When O on C's site next to a vacancy of C in C (Fd-3m) (charge -1, spin 3/2, about Cs symmetry, nucleus: C with 4 C at 1.53 to 1.55 Å, 2.34 Å from the atom with the most spin, mean of 2 alike) is calculated with PBEsol on HSE06 geometries (remark: the ground state is unsure), the A_iso(¹³C) is 13.2 MHz, the ¹³C anisotropic hyperfine parameter b (A∥ = a + 2b) is 1.35 MHz and the local spin population from Voronoi analysis is 0.036 electrons. We ran DD-PBE0 on HSE06 geometries on Siᵢ in 4H-SiC (4H polytype, charge +3, spin 1/2, about C3v symmetry, nucleus: C with 4 Si at 1.82 to 1.90 Å, 4.1 Å from the atom with the most spin, mean of 3 alike) (remark: this charge is never the stable one) and found that its A_iso(¹³C) is 25.5 MHz, its ¹³C anisotropic hyperfine parameter b (A∥ = a + 2b) is 2.41 MHz and its local spin population from Voronoi analysis is 0.024 electrons.